| crystal | symmetry | system | method | remark | result |
|---|---|---|---|---|---|
| Al at the coincidence interface of Cu(111) with Al-terminated wurtzite AlN(0001) | - | solute coverage 1 atom per 0.72 nm², 13:9 coincidence cell, 13.9° rotation, AlN strained -2.2% and -2.2% | DFT (r2SCAN) | not checked against measurements; an idealized interface, with no sites tried inside the AlN | segregation energy at the preferred site with respect to the substitutional position in bulk Cu (negative = exothermic) 0.01 eV |
| RuSi | Pm3̄m | silicon-site titanium | DFT (r2SCAN) | - | ΔV_rel, 216-site supercell 3.3 Å³; distance from the point-defect atom to the closest ruthenium atom 2.57 Å; Bader net charge of the titanium atom forming the defect 1.48 e |
| monoclinic (P21/c) HfO2 with Si on 6.25% of the cation sites | - | clamped to the polar phase's (111) plane at +3% biaxial strain, in its own lowest orientation, one quasi-random Hf30Si2O64 cell | DFT (PBEsol) | not checked against measurements | shortest pseudocubic lattice parameter 4.953 Å; median of the three pseudocubic lattice parameters 5.162 Å; length of the longest pseudocubic cell edge 5.253 Å |
| gaseous Si(NCO)3 | - | name: tris(isocyanato)silicon | ωB97M-V//ωB97X-D3(BJ) | not checked against measurements | vertical ionization energy 8.55 eV; AIE 7.09 eV; vertical electron affinity 1.91 eV; adiabatic electron affinity (EA_a) 2.94 eV; VDE of the anion 3.83 eV |
| single Cs atom on unsupported graphene with a six-carbon hole (one ring) functionalized with H, one per rim atom on all 6 rim atoms | - | transition state for permeation through the layer | r²SCAN+rVV10 | - | energy cost of deforming the sheet 2.17 eV |
| Ni₄Sc₃Ge₄ | Immm | r2SCAN-optimized geometry with lattice parameters a < b < c | r²SCAN+SOC | - | average carrier speed at the Fermi level 3.30 ×10⁵ m/s |
| three-coordinated Si defect (2 × Si, 1 × O neighbors) near the interface of Si(001) with Al₂O₃ | - | 0.6 Å into the Si from interface 1, the upper (001) face of Si against Al2O3, total charge 0, reaction: Si• + H2 → Si-H + H | r²SCAN+rVV10 | one path at one site in one model; the released atom ends up bonded, not free; may include a change elsewhere in the stack; the same calculation in HSE06 missed its lab check | initial-state energy on the reaction path, measured from the bare neutral dangling bond and isolated H₂ 0.02 eV; transition-state energy, ETS, with the bare neutral dangling bond and H₂ in the gas phase as the energy zero 0.87 eV; reaction energy ΔEr with non-interacting reactants and non-interacting products 1.21 eV |
| iPrOH adsorbed on β-Si3N4(0001) with 6.0 NH2 and 6.0 NH per nm² | - | molecular adsorption, coverage 0.67 nm⁻² | r²SCAN+rVV10 | - | E_def(surface) 0.14 eV; energy cost of distorting the adsorbate from its free geometry to its adsorbed geometry 0.02 eV; interaction energy of the deformed adsorbate and surface -0.75 eV; nonlocal dispersion component of E_ads -0.21 eV |
| monoclinic As₂Se₃ | P2₁/c | silicon at an interstitial site | r²SCAN+rVV10 with HSE06 band edges | a lower state may be missing | (2+/0) charge transition level above the VBM 0.78 eV; (2+/0) charge transition level below the CBM 1.22 eV |
| OH-terminated amorphous HfO₂ (6.7 OH nm⁻²) | - | reaction O-H* + HfCp2Cl2 → O-Hf(C5H5)Cl2* + CpH (HfCp2Cl2 = dichlorobis(cyclopentadienyl)hafnium) at a full inhibitor layer of aniline (bound by aniline + OH* → C6H6N* + H2O; 4.2 per nm²), 1.19 nm² periodic slab model | r²SCAN+rVV10 | not checked against measurements; from a constrained structure, not a true saddle; one patch of a glass that a learned potential made | transition-state energy referenced to the reactants at infinite separation 4.90 eV; activation energy Ea referenced to the adsorbed state 5.64 eV; transition-state destabilization by the inhibitor (positive if raised), inhibited minus uninhibited surface at their respective best sites 5.61 eV |
| SiH₃F/C54-TiSi₂(111) (Si-terminated) | - | - | detailed balance with unit sticking on rev-vdW-DF2 | this method missed its lab check on binding energies; some starts fell apart, so it may be short-lived | base-10 logarithm of the desorption rate constant in s⁻¹ at 200 °C 11.2; base-10 logarithm of the desorption rate constant in s⁻¹ at 300 °C 12.0; base-10 logarithm of the desorption rate constant in s⁻¹ at 400 °C 12.4 |
| gallium zinc oxide (amorphous, 1 Ga per 2 Zn) | - | Zn atom (bonded to 4 O; 3.58 Å from the defect) at an O vacancy holding one H (charge -1; as H on metal; the missing O was bonded to 2 Ga and 1 Zn; nearest metals Zn at 1.6 Å, Ga at 1.8 Å, Zn at 3.0 Å, Ga at 3.2 Å and Zn at 3.3 Å) | DFT (r2SCAN) | not checked against measurements; a learned potential made the glass; metals trap two of the electrons, and in HSE06 such forms are almost never as stable as charge +1; without the cell's charged background, about 0.2 eV higher per unit of positive charge; with the core hole its sign may differ | initial-state zinc 1s core-electron binding energy minus its mean value in the film without defects 0.40 eV; Zn 1s binding energy shift in the initial-state approximation, relative to the same atom without the defect 0.03 eV |
| isolated Ag adatom on free-standing 1H-phase monolayer MoS₂ with one S vacancy in the top surface, strained biaxially by +6% (tensile) | - | - | RPBE on r²SCAN+rVV10 geometries | not checked against measurements; from below, a trap on the path costs more to leave | permeation barrier through the sheet from the upper side, relative to the adsorption site where the atom lands 3.16 eV; through-sheet diffusion barrier from below, starting at the landing site 1.86 eV |
| H-transfer step from adsorbed CHCHO to the Cu(111) surface, CHCHO* → CHCO* + H* | - | - | RPBE//rev-vdW-DF2 | not checked against measurements | energy change of the surface reaction, each species adsorbed on its own 0.07 eV |
| Cl-transfer step from adsorbed BCl₂ to the W(110) surface, BCl₂* → BCl* + Cl* | - | - | optB88-vdW//rev-vdW-DF2 | not checked against measurements | energy change of the surface reaction, each species adsorbed on its own -1.20 eV |
| a-In–Ga–Zn–O with cation ratio In:Ga:Zn = 1:2:1 | - | O atom (bonded to 3 Ga at 1.85 to 1.95 Å), quenched, defect-free, sample ID 4 | HSE06 on r²SCAN geometries | such values missed their lab check; a learned potential made the glass | C_Q(¹⁷O) 6.28 MHz |
| a-In–Ga–Zn–O with cation ratio In:Ga:Zn = 5:1:6 | - | O atom (neighbours Zn at 2.03 Å (which has 4 O), In at 2.12 Å (6 O), Zn at 2.16 Å (5 O), In at 2.20 Å (5 O); H at 2.27 Å; 2.27 Å from the defect) at interstitial H (charge 0; as H on metal; nearest metals Zn at 1.8 Å, Zn at 1.9 Å, In at 2.1 Å, Zn at 2.1 Å and In at 3.2 Å) | LAK on r²SCAN geometries | a learned potential made the glass; the structure isn't a minimum in HSE06; this form is never the stable one in HSE06 | ¹⁷O Fermi contact term -35.0 MHz; ¹⁷O HFC tensor principal value of least magnitude -14.4 MHz; ¹⁷O hyperfine principal value (intermediate in magnitude) -14.7 MHz; ¹⁷O HFC tensor principal value of greatest magnitude -76.0 MHz |
| the fourth transition state in the aqueous cleavage of the Si-N bond of Si(NH2)(OH)2-N(SiH3)2 (a cluster model of silicon nitride) by OH⁻ | - | 3 further explicit waters, etchant at 1 mol/L, associative path; at this point: Si-N breaks | B3LYP-D4/C-PCM | - | r(Si–N_leaving) 2.520 Å; magnitude of the imaginary frequency ν‡ 134 cm⁻¹ |
| polar dissociation of an isolated SnCl₃Br molecule to SnCl₃⁺ and Br⁻ by electron impact | - | - | B2GP-PLYP-D3(BJ)//ωB97X-D3(BJ) | not checked against measurements | thermodynamic threshold energy at 0 K 8.45 eV |
| reduced-density amorphous InGaZnO₄ (ρ = 5.53 g cm⁻³) | - | H atom (neighbours Zn at 1.75 Å (which has 4 O), In at 1.95 Å (5 O); nearest O at 2.62 and 2.65 Å) at interstitial H (charge -1; as H on metal; nearest metals Zn at 1.8 Å, In at 1.9 Å, Ga at 2.6 Å, Zn at 2.7 Å and Ga at 3.4 Å) | DFT (r2SCAN) | such values missed their lab check, which had only other elements; a learned potential made the glass; usually not the lowest form at this charge | nuclear quadrupole coupling constant C_Q of ²H 0.060 MHz; η (EFG) 0.10 |
| Os | P6₃/mmc | freestanding [21̄1̄0]-oriented nanowire, 2.12 nm in diameter,, 69 atoms per unit cell | RPBE on rescaled r²SCAN geometries | not checked against measurements | energy ΔE above the bulk crystalline phase (T = 0 K) 0.541 eV atom⁻¹; excess energy per unit nominal surface area at 0 K 3.22 J m⁻² |
| OH-terminated amorphous TiO₂ (4.1 OH nm⁻²) | - | reaction [C5H7O2]* + Hf(NMe2)4 → NMe2* + [C5H7O2]Hf(NMe2)3* (Hf(NMe2)4 = tetrakis(dimethylamido)hafnium) at a full inhibitor layer of acetylacetone (enol) (bound by Hacac + OH* → C5H7O2* + H2O; 2.0 per nm²), less one molecule per cell,, 1.46 nm² supercell, gas pressure 10 Pa | transition-state theory on rev-vdW-DF2//r²SCAN+rVV10 | not checked against measurements; from a constrained structure, not a true saddle; one patch of a glass that a learned potential made; the product can fall back, so it assumes a further step that takes 1 s; with estimated vibrations | log10(r_net / s⁻¹) per site at 150 °C, competing reactions neglected -9.2; log10(r_net / s⁻¹) per site at 250 °C, competing reactions neglected -11.2; log10(r_net / s⁻¹) per site at 350 °C, competing reactions neglected -12.7 |
| V_O defect in the interface region of a-Al₂O₃ on a-InGaZnO₄ | - | a-Al₂O₃ side, 5.1 Å from interface 1, site with 4 Al nearest neighbors, Fermi level at the valence band maximum of a-InGaZnO₄, O₂ molecule reference | HISS | one site in one model; a nearby site is lower; a lower state of another sort isn't counted; a lower structure may be missing; not checked against measurements | formation energy (q = +2) -1.27 eV |
| Ru(0001)-(2×2) with 0.25 ML of O in hcp sites | - | C atom (in C9H9O3Ru; bonded to O and Ru, and to 3 Ru of the surface; one of 2 alike) of the adsorbed product of the step Ru(dmbd)(CO)3 → C9H9O3Ru* + H* (Ru(dmbd)(CO)3 dissociates at a C-H bond of one of the diene's methyls; dmbd = 2,3-dimethylbutadiene), adsorption density 0.99 nm⁻² | r²SCAN ΔSCF on r²SCAN+rVV10 geometries | not checked against measurements; the product may have lower forms | shift in carbon 1s binding energy, after adding the work function of the surface without adsorbates, from that of carbon bonded to oxygen and ruthenium in Ru(dmbd)(CO)₃ vapor -2.31 eV; initial-state part of the C 1s shift (relative to C bonded to O and Ru in gaseous Ru(dmbd)(CO)3, after adding the adsorbate-free surface's work function) 0.87 eV; final-state (screening) part of the C 1s shift (relative to C bonded to O and Ru in gaseous Ru(dmbd)(CO)3, after adding the adsorbate-free surface's work function) -3.18 eV |